Computed values

formula & symmetry & system & functional & calculated max. energy gap near E_F [eV] & calculated ε(lowest unoccupied) − ε(highest occupied) [eV] \\
\hline
CoI3 (cobalt iodide) & C2/m & V_Co^{0}, supercell of 32 atoms & rVV10 & 0.379 & 0.000 \\
CuGaBr4 & I-4 & Te substituting for Br, 1 in 20 & DFT (LDA) & 1.284 & 0.225 \\